First-principles data

crystal	space group	case	method	result
β-cristobalite-type GeO2	I-42d	-	DFT (PBE)	total magnetic moment per atom 0.00 μ_B/atom
InFe3V2	P-3m1	-	DFT (PBEsol)	density 8.53 g/cm³; N(EF) 0.79 per eV per atom
Cu2K4Sb3Te8	C2/m	spin-unpolarized	r2SCAN meta-GGA	cell volume per atom 33.0 Å³ per atom
PtYB	P213	-	DFT (PBE)	theoretical band-gap energy 0.00 eV
ThBa2GeO6	Fm-3m	-	HSE06 hybrid DFT	total magnetic moment per atom 0.00 μ_B/atom
InPt2K	I-42d	-	r2SCAN meta-GGA	density 10.00 g/cm³; energy relative to competing phases 534 meV atom⁻¹; cohesive energy Ec 3.57 eV/atom; N(EF) 0.33 per eV per atom
Lu4C3	Pm-3m	-	r2SCAN meta-GGA	density 10.57 g/cm³; energy relative to competing phases 136 meV atom⁻¹; cohesive energy Ec 6.10 eV/atom; N(EF) 0.56 per eV per atom
Ra2NiTeO6	Fm-3m	-	r2SCAN meta-GGA	total magnetic moment per atom 0.00 μ_B/atom
PdNb3H3	P4/mmm	element: H	DFT (PBE)	energy above hull after full H removal 10 meV atom⁻¹
ScNbCo2	Fm-3m	-	r2SCAN meta-GGA	ΔHf -0.20 eV/atom
FeBe4Al	F-43m	-	DFT (PBE)	cell volume per atom 9.0 Å³ per atom
Ba3Co2Si2F4	I4/mmm	-	r2SCAN meta-GGA	modulus of elasticity in shear 31 GPa; Young's modulus (Y) 81 GPa
Li3Si	P63/mmc	-	DFT (PBE)	cell volume per atom 16.6 Å³ per atom
Pb3La2Ca3	P63/mcm	-	r2SCAN meta-GGA	cell volume per atom 35.1 Å³ per atom
Rh6V2B	Fm-3m	-	r2SCAN meta-GGA	density 10.26 g/cm³; energy relative to competing phases 77 meV atom⁻¹; cohesive energy Ec 5.73 eV/atom; N(EF) 1.00 per eV per atom
AlPd8	I4/mmm	-	DFT (PBE)	density 10.74 g/cm³; cohesive energy Ec 3.98 eV/atom; N(EF) 1.27 per eV per atom
SbBO3	Pna21	compare: mixture	RPBE against the same mixture	energy above the competing-phase mixture (RPBE) 15 meV atom⁻¹
PtLi2O2	C2/m	-	r2SCAN meta-GGA	total magnetic moment per atom 0.00 μ_B/atom
TcZnCu2O6	P-1	-	r2SCAN meta-GGA	density 4.73 g/cm³; energy relative to competing phases 87 meV atom⁻¹; cohesive energy Ec 4.42 eV/atom
NiBaF6	R-3m	-	r²SCAN+rVV10	density 4.88 g/cm³; energy relative to competing phases -141 meV atom⁻¹; cohesive energy Ec 4.38 eV/atom
TiMnAs	P-62m	-	DFT (PBE)	ΔHf -0.66 eV/atom
AgCs2BSe4	Pc	-	r²SCAN+rVV10	density 4.72 g/cm³; cohesive energy Ec 3.43 eV/atom
CuRhRuZr6	I4cm	-	PET-MAD, harmonic (on a structure that the potential relaxed and DFT didn't)	lowest zone-center optical phonon frequency (MLIP, imaginary shown as negative) 60 cm-1; ML-potential frequency of the top Gamma-point phonon excluding the LO shift 218 cm-1; phonon ω_min over cell-doubling q (ML potential, < 0 if imaginary) 28 cm-1; largest imaginary phonon frequency from a machine-learning potential (given as negative, 0 if none) 0 cm-1; MLIP maximum phonon frequency 218 cm-1; average phonon frequency from a machine-learning interatomic potential 123 cm-1
Sc2CuKS4	Cmcm	-	r2SCAN meta-GGA	density 3.29 g/cm³; cohesive energy Ec 4.84 eV/atom